crystal, symmetry, case, method, theoretical largest energy gap near the Fermi level [eV], theoretical HOMO-LUMO gap [eV], maximum site-projected spin moment [Bohr magnetons]
CsKAgSb, #40, "neutral potassium-site vacancy, simulation box of 32 atoms", DFT-HSE06, 1.501, 0.000, 0.140